Computed values

Q: What does hybrid DFT (HSE06) give for $\mathrm{Lu_{Hf}}$–$\mathrm{Sn_{Hf}}$ in m-HfO$_{2}$ (charge +1, spin 1, about C1 symmetry, nucleus: O with 2 Hf at 2.12 to 2.21 Å and 1 Lu at 2.23 Å, with the most spin)?
A: The smallest-magnitude principal value of the ¹⁷O hyperfine tensor is 36.6 MHz, the intermediate-magnitude principal value of the ¹⁷O hyperfine tensor is 37.4 MHz, the ¹⁷O A-tensor eigenvalue of largest magnitude is -141 MHz and the core spin-polarisation contribution to A$_{iso}$(¹⁷O) is 50.2 MHz.

Q: What does hybrid DFT (HSE06) give for $\mathrm{Ti_{Mg}}$–$\mathrm{V_{Mg}}$ in MgO [Fm-3m] (charge +2, spin 1, about C2v symmetry, nucleus: O with 5 Mg at 2.04 to 2.07 Å, 3.03 Å from the atom with the most spin, mean of 2 alike) (remark: HSE06, which gave the structure, may spread the hole too far)?
A: The smallest-magnitude principal value of the ¹⁷O hyperfine tensor is 1.19 MHz, the intermediate-magnitude principal value of the ¹⁷O hyperfine tensor is 3.13 MHz, the ¹⁷O A-tensor eigenvalue of largest magnitude is -25.4 MHz and the core spin-polarisation contribution to A$_{iso}$(¹⁷O) is 8.47 MHz.

Q: What does hybrid DFT (HSE06) give for a $\mathrm{S_{O}}$ center in monoclinic ZrO$_{2}$ [P2$_{1}$/c] (charge +1, spin 1/2, on the O site with 3 Zr at a mean 2.09 Å, about C1 symmetry, nucleus: O with 3 Zr at 2.07 to 2.25 Å and 1 S at 2.34 Å, 2.34 Å from the atom with the most spin) (remark: this charge is never the stable one)?
A: The smallest-magnitude principal value of the ¹⁷O hyperfine tensor is -8.82 MHz, the intermediate-magnitude principal value of the ¹⁷O hyperfine tensor is -9.54 MHz, the ¹⁷O A-tensor eigenvalue of largest magnitude is -147 MHz and the core spin-polarisation contribution to A$_{iso}$(¹⁷O) is 39.7 MHz.

Q: What does hybrid DFT (HSE06) give for a $\mathrm{Tc_{Sn}}$ center in rutile SnO$_{2}$ [P4$_{2}$/mnm] (charge +2, spin 1/2, about D2h symmetry, nucleus: O with 3 Sn at 2.04 to 2.07 Å, 5.67 Å from the atom with the most spin, mean of 4 alike)?
A: The smallest-magnitude principal value of the ¹⁷O hyperfine tensor is -0.23 MHz, the intermediate-magnitude principal value of the ¹⁷O hyperfine tensor is -0.26 MHz, the ¹⁷O A-tensor eigenvalue of largest magnitude is -0.86 MHz and the core spin-polarisation contribution to A$_{iso}$(¹⁷O) is 0.09 MHz.

Q: What does hybrid DFT (HSE06) give for $\mathrm{Al_{Ge}}$–$\mathrm{N_{O}}$ in alpha-quartz GeO$_{2}$ [P3$_{1}$21] (charge +1, spin 1/2, about C1 symmetry, nucleus: O with 1 N at 1.33 Å and 1 Ge at 1.88 Å, part of the defect, 1.33 Å from the atom with the most spin)?
A: The smallest-magnitude principal value of the ¹⁷O hyperfine tensor is 14.9 MHz, the intermediate-magnitude principal value of the ¹⁷O hyperfine tensor is 19.4 MHz, the ¹⁷O A-tensor eigenvalue of largest magnitude is -138 MHz and the core spin-polarisation contribution to A$_{iso}$(¹⁷O) is 42.3 MHz.

Q: What does hybrid DFT (HSE06) give for $\mathrm{Mg_{Al}}$–$\mathrm{Mg_{Al}}$ in alpha-Al$_{2}$O$_{3}$ (charge 0, spin 1, about Ci symmetry, nucleus: O with 2 Al at 1.84 to 1.96 Å and 2 Mg at 2.01 to 2.25 Å, with the most spin, mean of 2 alike)?
A: The smallest-magnitude principal value of the ¹⁷O hyperfine tensor is 34.6 MHz, the intermediate-magnitude principal value of the ¹⁷O hyperfine tensor is 34.9 MHz, the ¹⁷O A-tensor eigenvalue of largest magnitude is -134 MHz and the core spin-polarisation contribution to A$_{iso}$(¹⁷O) is 47.1 MHz.

Q: What does hybrid DFT (HSE06) give for a $\mathrm{W_{Ga}}$ center in beta-Ga$_{2}$O$_{3}$ (charge +1, spin 1, on the Ga site with 6 O at a mean 2.00 Å, about C1 symmetry, nucleus: O with 2 Ga at 1.84 to 1.95 Å and 1 W at 2.04 Å, 2.04 Å from the atom with the most spin)?
A: The smallest-magnitude principal value of the ¹⁷O hyperfine tensor is -1.05 MHz, the intermediate-magnitude principal value of the ¹⁷O hyperfine tensor is 5.41 MHz, the ¹⁷O A-tensor eigenvalue of largest magnitude is -9.36 MHz and the core spin-polarisation contribution to A$_{iso}$(¹⁷O) is 3.40 MHz.

Q: What does hybrid DFT (HSE06) give for $\mathrm{O_{C}}$–$\mathrm{S_{C}}$ in 4H-SiC (4H polytype, charge +1, spin 1/2, on the hexagonal site of C and the hexagonal site of C, about C1 symmetry, nucleus: O with 3 Si at 1.77 to 1.87 Å, part of the defect, 1.81 Å from the atom with the most spin) (remark: probably depends on the cell's size; sensitive to the k-mesh)?
A: The smallest-magnitude principal value of the ¹⁷O hyperfine tensor is -93.7 MHz, the intermediate-magnitude principal value of the ¹⁷O hyperfine tensor is -94.6 MHz, the ¹⁷O A-tensor eigenvalue of largest magnitude is -98.7 MHz and the core spin-polarisation contribution to A$_{iso}$(¹⁷O) is -1.42 MHz.

Q: What does hybrid DFT (HSE06) give for Ag on Zn's site next to N on O's site in wurtzite ZnO [P63mc] (charge +2, spin 1, about Cs symmetry, nucleus: O with 4 Zn at 1.91 to 2.06 Å, 4.68 Å from the atom with the most spin)?
A: The smallest-magnitude principal value of the ¹⁷O hyperfine tensor is 1.51 MHz, the intermediate-magnitude principal value of the ¹⁷O hyperfine tensor is 1.78 MHz, the ¹⁷O A-tensor eigenvalue of largest magnitude is 3.82 MHz and the core spin-polarisation contribution to A$_{iso}$(¹⁷O) is -0.59 MHz.

Task: estimate the hybrid DFT (HSE06) result for a $\mathrm{Ni_{Ti}}$ center in anatase TiO$_{2}$ (charge +2, spin 1, about C2 symmetry, nucleus: O with 3 Ti at 1.92 to 1.99 Å, 2.75 Å from the atom with the most spin, mean of 2 alike) (remark: a lower, rearranged state exists).
Answer: smallest-magnitude principal value of the ¹⁷O hyperfine tensor -0.54 MHz, intermediate-magnitude principal value of the ¹⁷O hyperfine tensor -0.66 MHz, ¹⁷O A-tensor eigenvalue of largest magnitude -9.43 MHz and core spin-polarisation contribution to A$_{iso}$(¹⁷O) 2.36 MHz

Task: estimate the hybrid DFT (HSE06) result for a $\mathrm{N_{O}}$ center in ZrSiO$_{4}$ [I4$_{1}$/amd] (charge +3, spin 1, about C1 symmetry, nucleus: O with 1 Si at 1.63 Å and 2 Zr at 2.17 to 2.23 Å, 2.95 Å from the atom with the most spin) (remark: this charge is never the stable one; a lower, rearranged state exists).
Answer: smallest-magnitude principal value of the ¹⁷O hyperfine tensor -0.50 MHz, intermediate-magnitude principal value of the ¹⁷O hyperfine tensor -0.60 MHz, ¹⁷O A-tensor eigenvalue of largest magnitude -4.78 MHz and core spin-polarisation contribution to A$_{iso}$(¹⁷O) 0.93 MHz

Task: estimate the hybrid DFT (HSE06) result for a $\mathrm{Rh_{Hf}}$ center in HfZrO$_{4}$ [Pc] (polar orthorhombic phase, Hf and Zr in alternate (001) planes, charge 0, spin 1/2, about C1 symmetry, nucleus: O with 1 Rh at 1.98 Å, 1 Zr at 2.21 Å and 1 Hf at 2.22 Å, 1.98 Å from the atom with the most spin).
Answer: smallest-magnitude principal value of the ¹⁷O hyperfine tensor 6.75 MHz, intermediate-magnitude principal value of the ¹⁷O hyperfine tensor 10.2 MHz, ¹⁷O A-tensor eigenvalue of largest magnitude -44.0 MHz and core spin-polarisation contribution to A$_{iso}$(¹⁷O) 13.1 MHz

Q: What does hybrid DFT (HSE06) give for B on Si's site next to Zr on Si's site in alpha-quartz SiO2 [P3221] (charge 0, spin 1/2, about C1 symmetry, nucleus: O with 1 B at 1.48 Å and 1 Zr at 2.06 Å, with the most spin)?
A: The smallest-magnitude principal value of the ¹⁷O hyperfine tensor is 41.0 MHz, the intermediate-magnitude principal value of the ¹⁷O hyperfine tensor is 41.9 MHz, the ¹⁷O A-tensor eigenvalue of largest magnitude is -243 MHz and the core spin-polarisation contribution to A$_{iso}$(¹⁷O) is 80.4 MHz.

Q: What does hybrid DFT (HSE06) give for $\mathrm{Ti_{Hf}}$–$\mathrm{V_{O}}$ in zircon-type HfSiO$_{4}$ (charge +1, spin 1/2, about Cs symmetry, nucleus: O with 1 Si at 1.62 Å, 1 Ti at 2.07 Å and 1 Hf at 2.29 Å, 2.07 Å from the atom with the most spin, mean of 2 alike)?
A: The smallest-magnitude principal value of the ¹⁷O hyperfine tensor is 3.96 MHz, the intermediate-magnitude principal value of the ¹⁷O hyperfine tensor is 5.35 MHz, the ¹⁷O A-tensor eigenvalue of largest magnitude is 6.21 MHz and the core spin-polarisation contribution to A$_{iso}$(¹⁷O) is -0.49 MHz.